{"formula": "Mg15V", "sg": "P-6m2, no. 187", "xc": "r2SCAN meta-GGA", "incompressibility [GPa]": 42}
{"formula": "In5Ga7", "sg": "P1, no. 1", "xc": "r2SCAN meta-GGA", "incompressibility [GPa]": 45}
{"formula": "PdNTe", "sg": "P21/c, no. 14", "xc": "r²SCAN+rVV10", "incompressibility [GPa]": 22}
{"formula": "LaMgAg2", "sg": "P63/mmc", "xc": "r2SCAN meta-GGA", "incompressibility [GPa]": 60}
{"formula": "KLiMnO2", "sg": "C2/m, no. 12", "xc": "r²SCAN+U", "incompressibility [GPa]": 60}
{"formula": "VCo6Ga5", "sg": "Cmmm", "xc": "r2SCAN meta-GGA", "incompressibility [GPa]": 185}
{"formula": "BaTi(PO4)2", "sg": "P-3m1, no. 164", "xc": "r2SCAN meta-GGA", "incompressibility [GPa]": 80}
{"formula": "LaNbSi3", "sg": "P63/mmc, no. 194", "xc": "r2SCAN meta-GGA", "incompressibility [GPa]": 120}
{"formula": "Mg4CuAu3", "sg": "R-3m, no. 166", "xc": "r2SCAN meta-GGA", "incompressibility [GPa]": 88}
{"formula": "Sr3Ir4Ge4", "sg": "I-43m, no. 217", "xc": "r2SCAN meta-GGA", "incompressibility [GPa]": 122}
{"formula": "AgGa(IO3)4", "sg": "P-1, no. 2", "xc": "r²SCAN+rVV10", "incompressibility [GPa]": 46}
{"formula": "Sr2Pt3In5", "sg": "Cmc21, no. 36", "xc": "r2SCAN meta-GGA", "incompressibility [GPa]": 77}
{"formula": "LuBi3O6", "sg": "R-3, no. 148", "xc": "r2SCAN meta-GGA", "incompressibility [GPa]": 60}
{"formula": "MnCr2TeO8", "sg": "Cmmm", "xc": "r²SCAN+U", "incompressibility [GPa]": 223}
{"formula": "Sr2NiScPO3", "sg": "P4/nmm, no. 129", "xc": "r2SCAN meta-GGA", "incompressibility [GPa]": 103}
{"formula": "3R-CaSi2", "sg": "R-3m", "xc": "r2SCAN meta-GGA", "incompressibility [GPa]": 67}
{"formula": "MnFeCoSb", "sg": "F-43m, no. 216", "xc": "r2SCAN meta-GGA", "incompressibility [GPa]": 184}
{"formula": "Ni2ScAsO6", "sg": "R3, no. 146", "xc": "r²SCAN+U", "incompressibility [GPa]": 204}
{"formula": "BaLaIn6", "sg": "Pmm2", "xc": "r2SCAN meta-GGA", "incompressibility [GPa]": 43}
{"formula": "MgHf2Pt9", "sg": "P4/mmm, no. 123", "xc": "r2SCAN meta-GGA", "incompressibility [GPa]": 233}
{"formula": "Sc8CP3Se4", "sg": "R-3m", "xc": "r2SCAN meta-GGA", "incompressibility [GPa]": 100}
{"formula": "NiGa2", "sg": "Fm-3m", "xc": "r2SCAN meta-GGA", "incompressibility [GPa]": 123}
{"formula": "wurtzite MgS", "sg": "P63mc", "measured": "MgS (Fm-3m): bulk modulus = 78.9 GPa", "xc": "r2SCAN meta-GGA", "incompressibility [GPa]": 60}
{"formula": "Sr2CaO3", "sg": "P-3m1, no. 164", "xc": "r2SCAN meta-GGA", "incompressibility [GPa]": 100}
{"formula": "AuAsS", "sg": "Pca21, no. 29", "xc": "r²SCAN+rVV10", "incompressibility [GPa]": 47}
{"formula": "Ba2LaRh", "sg": "P4/nmm, no. 129", "xc": "r2SCAN meta-GGA", "incompressibility [GPa]": 18}
{"formula": "Ag2In2SiSe6", "sg": "Cc, no. 9", "xc": "r²SCAN+rVV10", "incompressibility [GPa]": 36}
{"formula": "Ca2LaInTe4", "sg": "P2/m", "xc": "r²SCAN+rVV10", "incompressibility [GPa]": 39}
{"formula": "reidite (ZrSiO4)", "sg": "I41/a, no. 88", "measured": "ZrSiO4 (zircon, I41/amd): bulk modulus = 227.98 GPa (single crystal, 298 K, adiabatic, Hill average from single-crystal elastic constants, ultrasonic pulse)", "xc": "r2SCAN meta-GGA", "incompressibility [GPa]": 246}
{"formula": "MoIr2", "sg": "Pnma", "xc": "r2SCAN meta-GGA", "incompressibility [GPa]": 350}
{"formula": "CaY2Ga6", "sg": "P6/mmm", "xc": "r2SCAN meta-GGA", "incompressibility [GPa]": 72}
{"formula": "Li3PaSe4", "sg": "P2/c, no. 13", "xc": "r2SCAN meta-GGA", "incompressibility [GPa]": 35}